We ran HSE06//r2SCAN+rVV10 on Ge(111), with one H on each top Ge atom (remark: a thin slab's edges, which may be those of its other face) and found that its VBM vs. vacuum is -4.68 eV and its E<sub>C</sub> relative to E<sub>vac</sub> is -3.53 eV. We ran HSE06 hybrid DFT on free-standing monolayer WS2 (2H) under 2% biaxial compression (remark: such values missed their lab check) and found that its valence band maximum vs. vacuum is -6.03 eV. When free-standing monolayer 1T-ZrSe2 is calculated with dielectric-dependent range-separated hybrid r2SCAN (remark: such values missed their lab check), the valence band maximum vs. vacuum is -6.50 eV. When hydroxylated tetragonal SrTiO3(001), SrO-ended, with 3.3 OH that bridge two Sr and 3.3 lattice OH per nm² is calculated with r2SCAN+rVV10 (remark: the real surface's reconstruction is left out; the surface is metastable, as it has a lower form; a thin slab's edges, which may be those of its other face), the VBM vs. vacuum is -4.85 eV and the E<sub>C</sub> relative to E<sub>vac</sub> is -2.36 eV. When dried amorphous SiO2, with strained, exposed Si and 1.4 free OH per nm² is calculated with HSE06//r2SCAN+rVV10 (remark: one small patch, and a learned potential made the glass; the surface is metastable, as it has a lower form; a thin slab's edges, which may be those of its other face), the VBM vs. vacuum is -8.93 eV and the E<sub>C</sub> relative to E<sub>vac</sub> is -2.01 eV. We ran r2SCAN+rVV10 on monolayer 1T-PtSe2 (remark: a thin slab's edges, which may be those of its other face) and found that its valence band maximum relative to the vacuum level is -5.95 eV and its conduction band minimum relative to the vacuum level is -4.36 eV. We ran r2SCAN+rVV10 + SOC on free-standing monolayer 1T-SnS2 (remark: such values missed their lab check) and found that its valence band maximum vs. vacuum is -7.11 eV. When bare rutile SnO2(110) is calculated with r2SCAN+rVV10 (remark: a thin slab's edges, which may be those of its other face), the VBM vs. vacuum is -7.83 eV and the E<sub>C</sub> relative to E<sub>vac</sub> is -6.40 eV.